Computed values

1. MgO (F-43m): revPBE ΔE relative to the B1 phase 81.77 meV/atom